First-principles data

Within PBEsol on HSE06 geometries, Co incorporated on the B sublattice in boron nitride [F-43m, cubic] (charge 0, spin 1, about Cs symmetry, nucleus: B with 4 N at 1.55 to 1.58 Å, 2.58 Å from the atom with the most spin, mean of 2 alike) is found to have an isotropic hyperfine parameter a for ¹¹B of 0.69 MHz, a b(¹¹B) (A∥ = a + 2b) of 1.16 MHz, an e²qQ/h for ¹¹B of -0.21 MHz and a net spin within the atom's Voronoi cell of 0.005 electrons.